| Formula | System | Method | Remark | Result |
|---|---|---|---|---|
| Ni(CH2CHCH2)2 on NiSi2(111) with Si termination and an Ni precoverage of 15.6 per nm² | 1.15 nm² surface supercell | optB88-vdW//rev-vdW-DF2 | the same calculation in rev-vdW-DF2 missed its lab check on clean surfaces; an adsorbed state may be short-lived; it binds differently on the clean surface | E_ads − E_ads(clean surface), positive if weaker 0.67 eV |
| Ru atom dissolved interstitially in amorphous Y2Si2O7 | q = +2, cell-to-cell mean | DD-PBE0 on r2SCAN geometries | not checked against measurements; a learned potential made the glass; a lower path may be missing | overall barrier to travel 10 Å from the most stable position 2.89 eV |
| amorphous In-Ga-Zn oxide (In:Ga:Zn = 2:3:1) | Ga atom (bonded to 4 O; 3.49 Å from the defect) at interstitial H (charge -1; as a hydroxyl; nearest metals Ga at 2.3 Å, Zn at 2.5 Å, In at 2.6 Å, Ga at 3.1 Å and In at 3.1 Å) | DFT (r2SCAN) | such values missed their lab check; a learned potential made the glass; metals trap two of the electrons, and in HSE06 such forms are almost never as stable as charge +1; includes a lasting rearrangement of the glass | ⁷¹Ga quadrupolar coupling constant C_Q 24.6 MHz; EFG tensor asymmetry 0.22 |
| surface step SiH3N(CH3)2(ads) → N(CH3)2(ads) + SiH3(ads) on Co/Si-terminated CoSi(100) with a preadsorbed acac coverage of 2.6 nm⁻² | 1.56 nm² cell, acac: acetylacetonate | optB88-vdW//rev-vdW-DF2 | the same calculation in rev-vdW-DF2 missed its lab check on clean surfaces' barriers; only an estimate, as no saddle converged | E_TS relative to the gas-phase reactant 0.94 eV |
| exit-channel complex of the protolysis AlHCl2(g) + H2(g) → AlH2Cl(g) + HCl(g) | singlet state | ωB97X-D3(BJ) | - | entropy relative to the separated reactants at 298 K and 1 bar -92.6 J/(mol K); sum of Hirshfeld atomic charges Σq over the fragment from reactant 1 0.01 e |
| amorphous InZnO_x (In/Zn = 5/1) | O atom (bonded to 1 In and 3 Zn; 3.18 Å from the defect) at interstitial H (charge -1; as a hydroxyl; nearest metals Zn at 2.4 Å, Zn at 2.4 Å, Zn at 2.5 Å, In at 2.5 Å and In at 3.1 Å) | DFT (r2SCAN) | such values missed their lab check; a learned potential made the glass; metals trap two of the electrons, and in HSE06 such forms are almost never as stable as charge +1; includes a lasting rearrangement of the glass | ¹⁷O QCC (C_Q) -1.66 MHz; EFG tensor asymmetry 0.48 |
| the reaction Pt(cyclo[CCHCHCHCH])(CH3)3* → Pt(CH3)3* + cyclo[CCHCHCHCH]* on Pt(111) | - | harmonic transition-state theory on rev-vdW-DF2 | this method missed its lab check on barriers; the saddle has no imaginary mode on a rigid slab | log₁₀(k_−1/s⁻¹), reverse step, per site with θ = 1 for each reacting adsorbate, T = 300 °C 9.3 |
| c-silicon | substitutional Pt atom adjacent to a substitutional S atom, total magnetic moment 1 μB for q = +1 and 2 μB for q = 0 | DFT (r2SCAN) | the spin is unsure; such energies were too low in their lab check | vertical emission energy for radiative electron capture at charge state +1 0.19 eV; Franck-Condon photoionization energy for hole release from charge +1 0.58 eV |
| amorphous InGaO_x (In/Ga = 1/2) | O atom (bonded to 1 In and 3 Ga; 2.71 Å from the defect) at an O vacancy holding two H (charge 0; as two H on metals; the missing O was bonded to 2 Ga; nearest metals Ga at 1.7 Å, Ga at 1.9 Å, Ga at 2.6 Å, In at 3.4 Å and In at 3.5 Å) | DFT (r2SCAN) | such values missed their lab check; a learned potential made the glass; includes a lasting rearrangement of the glass | ¹⁷O QCC (C_Q) 2.28 MHz; EFG tensor asymmetry 0.75 |
| α-alumina | N-for-O substitution adjacent to Cu at an interstitial site, charge +3, spin 3/2, about C1 symmetry, nucleus: O with 4 Al at 1.90 to 2.12 Å and 1 Cu at 1.91 Å, 2.73 Å from the atom with the most spin | r2SCAN on HSE06 geometries | in a test radical the isotropic part was over 25% off the all-electron value | isotropic part of the ¹⁷O hyperfine tensor -16.4 MHz; anisotropic ¹⁷O hyperfine coupling constant b (A∥ = a + 2b) -10.8 MHz |
| Ir(111)-(2×2) with 0.25 ML of O in fcc sites | C atom (in C3CoNO4; bonded to O and Co) of reacted Co(CO)3(NO) (split into C2CoNO3 (on Ir) and CO (on Ir and O)), coverage = 0.98/nm2 | r2SCAN ΔSCF on r2SCAN+rVV10 geometries | its lab check passed, but had no case like this; other products may be lower | C 1s BE (vs. E_F, one-point calibration to experiment) 286.12 eV |
| single chromium adatom at a close-packed step of Cu(100) | - | DFT (PBEsol) | the same calculation in r2SCAN+rVV10 missed its lab check on barriers | diffusion barrier for hops on the terrace above the step 0.445 eV; step-edge diffusion barrier (hopping along the step's foot) 0.282 eV; energy barrier for an adatom at the upper step edge to hop down to the lower terrace 0.811 eV; Schwoebel barrier for hopping over the step edge (descent saddle less terrace saddle) 0.439 eV; interlayer diffusion barrier by the exchange (push-out) mechanism, from the upper step edge 0.590 eV; step-edge (Ehrlich–Schwoebel) barrier for interlayer exchange, descent saddle minus terrace saddle 0.219 eV |